Relaxed structures from a DFT study of anatase TiO2 with 1 Ga for Ti and 1 V for Ti in 16 formula units; lowest arrangement found, stress-free

They can include metastable forms, forms that only their symmetry keeps from distorting, and reference structures, such as a clean host or a free molecule. Many lattices were held, and may come from another functional. Learned potentials proposed many of the starting structures, and made any amorphous part.

A crystal, started in the anatase structure (1 Ga, 32 O, 14 Ti and 1 V atoms), loosely relaxed in PBEsol with the lattice free:
48
Lattice="7.5232 -0.0015 0.0081 -0.0015 7.5516 0.0178 0.01 0.022 9.5374" pbc="T T T"
Ga 3.75 3.771 0.017
O 0.015 1.881 0.393
O 7.515 5.671 0.415
O 3.766 1.839 0.517
O 3.759 5.711 0.472
O 3.767 3.714 2.036
O 7.519 3.769 1.993
O 7.52 7.548 1.992
O 3.767 0.027 2.091
Ti 0.124 1.878 2.339
V 3.883 1.722 2.355
Ti 3.764 5.478 2.412
Ti 0.005 5.648 2.378
O 1.929 1.866 2.743
O 5.606 1.856 2.717
O 1.879 5.668 2.79
O 5.647 5.668 2.798
O 3.777 1.93 4.277
O 7.522 1.905 4.313
O 3.762 5.647 4.385
O 7.525 5.693 4.377
Ti 1.881 1.934 4.756
Ti 5.648 1.94 4.789
Ti 1.881 5.689 4.77
Ti 5.646 5.695 4.768
O 1.907 0.028 5.146
O 5.624 0.025 5.153
O 1.878 3.791 5.151
O 5.65 3.794 5.157
O 1.891 1.902 6.714
O 5.647 1.903 6.716
O 1.873 5.687 6.742
O 5.658 5.686 6.752
Ti 1.87 7.567 7.135
Ti 5.662 7.556 7.146
Ti 1.899 3.795 7.17
Ti 5.633 3.801 7.18
O 7.528 0.02 7.535
O 3.766 3.784 7.538
O 7.527 3.783 7.561
O 3.765 7.556 7.577
O 1.881 0.041 9.112
O 5.649 0.047 9.115
O 1.873 3.794 9.126
O 5.655 3.785 9.132
Ti 7.525 3.798 9.535
Ti 3.753 7.531 9.503
Ti 7.518 7.57 9.559

A crystal, started in the anatase structure (GaTi14VO32), loosely relaxed in PBEsol with the lattice free:
{"group": "Pm", "cell": {"a": 7.529, "b": 7.523, "c": 9.564, "beta": 90.14}, "sites": [["Ga", "1a", 0.4988, 0, 0.2538], ["O", "1a", 0.0001, 0, 0.0416], ["O", "1a", 0.2471, 0, 0.2941], ["O", "1a", 0.2502, 0, 0.7091], ["O", "1a", 0.4991, 0, 0.0487], ["O", "1a", 0.4996, 0, 0.4613], ["O", "1a", 0.7486, 0, 0.708], ["O", "1a", 0.7513, 0, 0.2935], ["O", "1a", 0.9994, 0, 0.4579], ["O", "1b", 0.0007, 0.5, 0.4527], ["O", "1b", 0.2515, 0.5, 0.7059], ["O", "1b", 0.2536, 0.5, 0.2858], ["O", "1b", 0.4972, 0.5, 0.4486], ["O", "1b", 0.4992, 0.5, 0.0484], ["O", "1b", 0.7446, 0.5, 0.2907], ["O", "1b", 0.7467, 0.5, 0.7061], ["O", "1b", 0.9961, 0.5, 0.041], ["O", "2c", 0.0004, 0.2512, 0.2063], ["O", "2c", 0.2491, 0.251, 0.5431], ["O", "2c", 0.2504, 0.2522, 0.9577], ["O", "2c", 0.4997, 0.2498, 0.7942], ["O", "2c", 0.5005, 0.263, 0.21], ["O", "2c", 0.7498, 0.2504, 0.9574], ["O", "2c", 0.7502, 0.2516, 0.5426], ["O", "2c", 0.9997, 0.251, 0.7921], ["Ti", "1a", 0.2502, 0, 0.4973], ["Ti", "1a", 0.7481, 0, 0.4979], ["Ti", "1a", 0.9985, 0, 0.2508], ["Ti", "1b", 0.2484, 0.5, 0.5043], ["Ti", "1b", 0.7515, 0.5, 0.4995], ["Ti", "1b", 0.9814, 0.5, 0.2466], ["Ti", "2c", 0.0009, 0.2493, 0.0003], ["Ti", "2c", 0.2495, 0.2476, 0.751], ["Ti", "2c", 0.5017, 0.2475, 0.0012], ["Ti", "2c", 0.7496, 0.2492, 0.7498], ["V", "1b", 0.4805, 0.5, 0.2491]]}

A crystal, started in the anatase structure (GaTi14VO32), loosely relaxed in PBEsol with the lattice free:
{"group": "C2", "cell": {"a": 10.657, "b": 10.661, "c": 9.541, "beta": 90.25}, "sites": [["Ga", "2a", 0, 0.9997, 0], ["O", "4c", 0.0001, 0.9978, 0.7882], ["O", "4c", 0.0002, 0.4996, 0.7911], ["O", "4c", 0.0002, 0.2502, 0.2927], ["O", "4c", 0.0026, 0.7491, 0.303], ["O", "4c", 0.1215, 0.8733, 0.4688], ["O", "4c", 0.1222, 0.6288, 0.5381], ["O", "4c", 0.1235, 0.6248, 0.9544], ["O", "4c", 0.1244, 0.1244, 0.5417], ["O", "4c", 0.125, 0.3753, 0.0437], ["O", "4c", 0.1259, 0.3746, 0.4583], ["O", "4c", 0.1261, 0.8726, 0.0458], ["O", "4c", 0.1266, 0.1255, 0.957], ["O", "4c", 0.2474, 0.5017, 0.2913], ["O", "4c", 0.2481, 0.7496, 0.7906], ["O", "4c", 0.2491, 0.4987, 0.7013], ["O", "4c", 0.2494, 0.2494, 0.7912], ["Ti", "2a", 0, 0.4991, 0], ["Ti", "2b", 0, 0.2505, 0.5], ["Ti", "4c", 0.1219, 0.1223, 0.7513], ["Ti", "4c", 0.1248, 0.6223, 0.7491], ["Ti", "4c", 0.1259, 0.3733, 0.2505], ["Ti", "4c", 0.1272, 0.874, 0.2443], ["Ti", "4c", 0.241, 0.5107, 0.4957], ["Ti", "4c", 0.2482, 0.2478, 0.0002], ["V", "2b", 0, 0.7699, 0.5]]}

A crystal, started in the anatase structure (1 Ga, 32 O, 14 Ti and 1 V atoms), loosely relaxed in PBEsol with the lattice free:
48
Lattice="7.539 -0.002 0.0122 -0.002 7.5341 0.0136 0.0151 0.0168 9.5422" pbc="T T T"
O 3.78 1.89 0.432
O 7.531 1.876 0.439
O 3.778 5.615 0.416
O 7.535 5.627 0.428
O 3.787 3.747 1.993
O 7.527 3.742 2.002
O 0.003 7.528 1.999
O 3.773 7.522 2.028
Ti 3.761 1.835 2.325
Ti 0.026 1.854 2.384
Ti 0.006 5.628 2.391
Ti 3.769 5.63 2.379
O 1.892 1.882 2.844
O 1.884 5.622 2.793
O 5.662 5.651 2.789
O 5.644 1.876 2.891
O 7.496 1.884 4.409
O 3.774 5.65 4.377
O 7.54 5.647 4.384
O 3.813 1.893 4.472
Ti 5.647 5.802 4.742
Ti 1.739 1.883 4.808
V 5.507 2.019 4.766
Ti 1.887 5.665 4.772
O 5.653 0.054 5.122
O 5.647 3.724 5.087
O 1.899 3.767 5.172
O 1.901 7.539 5.168
O 5.693 1.905 6.655
O 5.68 5.637 6.696
O 1.862 1.888 6.757
O 1.896 5.648 6.751
Ti 1.92 3.774 7.145
Ti 5.692 3.78 7.193
Ti 1.931 7.532 7.181
Ti 5.679 7.526 7.179
O 3.802 0.015 7.51
O 0.019 3.771 7.548
O 3.795 3.754 7.55
O 0.014 7.531 7.547
O 5.696 0.015 9.1
O 1.897 3.766 9.132
O 5.681 3.764 9.109
O 1.88 7.542 9.128
Ti 0.033 3.776 9.546
Ti 3.776 3.795 9.549
Ti 0.023 7.537 9.533
Ga 3.79 7.533 9.538

A crystal, started in the anatase structure (GaTi14VO32), loosely relaxed in PBEsol with the lattice free:
{"group": "C2", "cell": {"a": 10.657, "b": 10.661, "c": 9.542, "beta": 90.31}, "sites": [["Ga", "2b", 0, 0.9988, 0.5], ["O", "4c", 0.0003, 0.4968, 0.2915], ["O", "4c", 0.0004, 0.9987, 0.2879], ["O", "4c", 0.0013, 0.7471, 0.7926], ["O", "4c", 0.0018, 0.2501, 0.8026], ["O", "4c", 0.1216, 0.3722, 0.9677], ["O", "4c", 0.1217, 0.1281, 0.0373], ["O", "4c", 0.1245, 0.3736, 0.5457], ["O", "4c", 0.1246, 0.6226, 0.4573], ["O", "4c", 0.1249, 0.6241, 0.0423], ["O", "4c", 0.1254, 0.8743, 0.9589], ["O", "4c", 0.1255, 0.1259, 0.4541], ["O", "4c", 0.1269, 0.8723, 0.5441], ["O", "4c", 0.2481, 0.2486, 0.2905], ["O", "4c", 0.2488, 0.4982, 0.799], ["O", "4c", 0.2496, 0.9997, 0.7914], ["O", "4c", 0.2496, 0.7484, 0.2912], ["Ti", "2a", 0, 0.7513, 0], ["Ti", "2b", 0, 0.5008, 0.5], ["Ti", "4c", 0.123, 0.1203, 0.2511], ["Ti", "4c", 0.1232, 0.6226, 0.2487], ["Ti", "4c", 0.1257, 0.8728, 0.748], ["Ti", "4c", 0.1281, 0.3729, 0.7461], ["Ti", "4c", 0.2397, 0.0097, 0.996], ["Ti", "4c", 0.2488, 0.748, 0.5021], ["V", "2a", 0, 0.2681, 0]]}

A crystal, started in the anatase structure (1 Ga, 32 O, 14 Ti and 1 V atoms), relaxed in PBEsol with the lattice free:
48
Lattice="7.5149 0.0014 0.0075 0.0014 7.5429 -0.0181 0.0093 -0.0224 9.5584" pbc="T T T"
Ti 3.739 7.52 -0.009
O 0.007 1.876 0.392
O 7.5 5.665 0.396
O 3.747 1.891 0.512
O 3.75 5.664 0.462
O 7.507 0.002 1.988
O 3.753 0.051 2.018
O 7.507 3.77 1.973
O 3.767 3.723 2.118
Ti 0.105 1.896 2.34
V 3.858 2.046 2.369
Ti 7.515 5.663 2.368
Ti 3.756 5.816 2.386
O 1.92 1.885 2.75
O 5.594 1.882 2.729
O 1.877 5.652 2.772
O 5.633 5.658 2.78
O 3.764 1.843 4.289
O 7.508 1.861 4.317
O 7.512 5.627 4.356
O 3.754 5.66 4.371
Ti 1.869 1.85 4.763
Ti 5.638 1.845 4.79
Ti 1.877 5.613 4.758
Ti 5.634 5.611 4.758
O 1.892 3.736 5.147
O 1.874 7.521 5.149
O 5.617 3.738 5.153
O 5.637 7.517 5.156
O 1.874 1.855 6.723
O 5.64 1.854 6.724
O 1.862 5.637 6.73
O 5.65 5.637 6.738
Ti 1.876 7.516 7.133
Ti 5.638 7.508 7.143
Ti 1.882 3.748 7.156
Ti 5.627 3.753 7.163
O 3.755 3.746 7.515
O 7.511 3.74 7.556
O 3.756 7.523 7.566
O 7.513 7.525 7.559
O 1.88 -0.016 9.145
O 5.627 -0.005 9.149
O 1.861 3.748 9.12
O 5.644 3.738 9.127
Ga 3.749 3.761 9.496
Ti 7.509 3.752 9.54
Ti 7.509 7.517 9.546

A crystal, started in the anatase structure (1 Ga, 32 O, 14 Ti and 1 V atoms), relaxed in r2SCAN+rVV10 with the lattice free:
48
Lattice="7.5239 0.0015 0.008 0.0015 7.5529 -0.0197 0.01 -0.0245 9.5214" pbc="T T T"
Ti 3.742 7.53 -0.008
O 0.007 1.879 0.383
O 3.755 5.669 0.449
O 7.509 5.672 0.387
O 3.753 1.9 0.5
O 3.756 0.048 2.014
O 7.516 0.003 1.987
O 7.516 3.775 1.972
O 3.771 3.728 2.11
Ti 0.104 1.9 2.33
V 3.862 2.053 2.348
Ti 7.524 5.671 2.359
Ti 3.761 5.82 2.375
O 1.925 1.888 2.73
O 5.597 1.886 2.707
O 1.88 5.656 2.754
O 5.639 5.662 2.762
O 3.77 1.845 4.276
O 7.518 1.864 4.303
O 7.521 5.633 4.344
O 3.759 5.669 4.36
Ti 1.879 1.849 4.742
Ti 1.879 5.614 4.741
Ti 5.64 5.613 4.741
Ti 5.645 1.845 4.769
O 1.895 3.739 5.122
O 5.625 3.741 5.127
O 1.875 7.529 5.123
O 5.646 7.526 5.129
O 1.88 1.856 6.703
O 5.644 1.856 6.704
O 1.865 5.642 6.71
O 5.655 5.642 6.719
Ti 1.887 3.75 7.134
Ti 5.631 3.756 7.14
Ti 1.879 7.525 7.104
Ti 5.644 7.517 7.113
O 7.521 3.742 7.523
O 3.761 3.75 7.484
O 3.761 7.53 7.529
O 7.522 7.533 7.523
O 1.883 -0.016 9.117
O 5.633 -0.005 9.121
O 5.647 3.74 9.103
O 1.869 3.75 9.096
Ga 3.754 3.77 9.459
Ti 7.518 3.755 9.501
Ti 7.516 7.525 9.507

A crystal, started in the anatase structure (1 Ga, 32 O, 14 Ti and 1 V atoms), relaxed in LDA with the lattice free:
48
Lattice="7.4555 0.001 0.0072 0.001 7.4819 -0.0192 0.009 -0.0238 9.4721" pbc="T T T"
Ti 3.713 7.463 -0.011
O 0.004 1.861 0.386
O 3.72 5.621 0.448
O 7.443 5.618 0.388
O 3.718 1.879 0.499
O 7.447 0.002 1.974
O 3.723 0.056 2.001
O 7.445 3.738 1.96
O 3.735 3.697 2.089
Ti 0.08 1.878 2.321
V 3.804 2.02 2.346
Ti 7.454 5.615 2.346
Ti 3.726 5.759 2.361
O 1.908 1.868 2.72
O 5.552 1.864 2.708
O 1.862 5.603 2.742
O 5.587 5.608 2.748
O 3.734 1.827 4.252
O 7.453 1.845 4.283
O 3.724 5.611 4.331
O 7.452 5.58 4.318
Ti 1.859 1.835 4.719
Ti 5.596 1.831 4.738
Ti 1.861 5.567 4.715
Ti 5.588 5.566 4.716
O 1.88 3.704 5.098
O 5.571 3.705 5.103
O 1.862 7.457 5.098
O 5.59 7.455 5.103
O 1.859 1.838 6.666
O 5.599 1.838 6.668
O 1.846 5.59 6.672
O 5.608 5.59 6.678
Ti 1.869 3.716 7.093
Ti 5.582 3.719 7.098
Ti 5.594 7.449 7.075
Ti 1.862 7.455 7.068
O 3.726 3.716 7.447
O 7.453 3.707 7.488
O 3.727 7.459 7.492
O 7.455 7.46 7.486
O 1.851 3.714 9.046
O 1.866 -0.011 9.065
O 5.584 -0.002 9.069
O 5.597 3.707 9.051
Ga 3.721 3.732 9.417
Ti 7.45 3.719 9.453
Ti 7.451 7.454 9.456
